DFT results

* unsupported (011) nanosheet comprising 12 cationic layers of orthorhombic Pbcn-ZrO2, indexed on a 5.0 × 5.6 × 5.2 Å cell, bare: r2SCAN+rVV10 (remark: not checked against measurements; the Pbcn crystal isn't quite a minimum; the film left that phase as it relaxed, and what it became depends on the search) cation interlayer distance d_1,2, counted from the surface and averaged over the two sides of the slab 1.325 Å, cation interlayer distance d_2,3, counted from the surface and averaged over the two sides of the slab 2.035 Å, cation interlayer distance d_3,4, counted from the surface and averaged over the two sides of the slab 1.704 Å, cation interlayer distance d_4,5, counted from the surface and averaged over the two sides of the slab 1.794 Å, cation interlayer distance d_5,6, counted from the surface and averaged over the two sides of the slab 1.769 Å, cation interlayer distance d_6,7, counted from the surface and averaged over the two sides of the slab 1.780 Å